Q: What does B2GP-PLYP-D3(BJ)//ωB97X-D3(BJ) give for dissociative electron attachment to gas-phase SiCl(NH2)2 forming NH2⁻ and SiCl(NH2) (remark: not checked against measurements)?
A: The thermochemical threshold Eth(0 K) is 1.87 eV.

Task: estimate the harmonic transition-state theory on optB88-vdW//rev-vdW-DF2 result for the surface reaction HF_ads + O_ads → OH_ads + F_ads on Rh(211) (remark: the same calculation in rev-vdW-DF2 missed its lab check on barriers).
Answer: log10 of the reverse rate constant in s⁻¹ at 300 °C, per site at unit coverages 6.8

Task: estimate the RPBE//r2SCAN+rVV10 result for the reaction O-H* + WF6 → O-WF5* + HF (first ligand exchange) on OH-covered a-InGaZnO4 with 6.9 OH nm⁻² (1.16 nm² cell) (remark: not checked against measurements; one patch of a glass that a learned potential made; other bonds change too).
Answer: energy of adsorption before reaction, with negative values for bound states -0.05 eV, overall reaction energy, from separated reactants to separated products -0.25 eV, energy change from separated reactants to products still adsorbed on the surface -0.63 eV and energy required to desorb the gaseous product 0.38 eV

Task: estimate the RPBE//rev-vdW-DF2 result for CH3CH(CH)NCHCH on the Ni/Si-terminated NiSi(010) surface (b < a < c setting) (remark: the same calculation in rev-vdW-DF2 missed its lab check).
Answer: E_f [CH4(g)/NH3(g)/H2(g) reference] 6.17 eV

Q: What does LAK on r2SCAN geometries give for an In atom (with a share of the trapped electrons; neighbours O at 2.18, 2.23, 2.27, 2.29 and 2.42 Å; nearest metal Ga at 2.64 Å; 2.75 Å from the defect) at interstitial H (charge -1; as a hydroxyl; nearest metals Zn at 2.3 Å, Ga at 2.4 Å, Ga at 2.4 Å, In at 2.8 Å and In at 2.9 Å) in amorphous indium gallium zinc oxide with an atomic ratio of In:Ga:Zn = 2:2:1 (remark: such values missed their lab check, which had only other elements; a learned potential made the glass; it may ionize in a larger cell; metals trap two of the electrons, and in HSE06 such forms are almost never as stable as charge +1)?
A: The ¹¹⁵In quadrupolar coupling constant C_Q is -294 MHz and the η (EFG) is 0.27.

Q: What does PBE0-D3(BJ) on a saddle from the learned potential OrbMol-v2 give for the gas-phase silylation MoBr4 + Si2H6 → Mo(SiH3)Br3 + SiH3Br (remark: not checked against measurements; DFT didn't confirm this saddle)?
A: The transition-state electronic energy relative to the separated reactants (triplet path) is 76.5 kJ/mol.

Task: estimate the transition-state theory on rev-vdW-DF2//r2SCAN+rVV10 result for tetrakis(dimethylamido)hafnium adsorbed on a full inhibitor layer of pyrrole (bound by pyrrole + OH* → C4H4N* + H2O; 3.3 per nm²) on amorphous HfO2 film surface with an areal OH density of 6.7/nm² (1.19 nm² cell) (remark: not checked against measurements; one patch of a glass that a learned potential made; with estimated vibrations).
Answer: activation energy for molecular desorption from the Arrhenius equation at 250 °C 0.73 eV, lg(k_des/s⁻¹), molecular desorption, T = 150 °C 10.4 and lg(k_des/s⁻¹), molecular desorption, T = 250 °C 12.1

Q: What does r2SCAN + SOC give for LuNiGe3 [Cmmm] (r2SCAN structure, axes c < a < b)?
A: The ρλ along the a axis at constant λ is 15.3 ×10⁻¹⁶ Ω m², the ρλ along the b axis at constant λ is 54.4 ×10⁻¹⁶ Ω m², the resistivity–mean free path product for transport along c, constant-λ approximation is 16.4 ×10⁻¹⁶ Ω m² and the ρ0λ from the directionally averaged conductivity in the constant-mean-free-path approximation is 20.7 ×10⁻¹⁶ Ω m².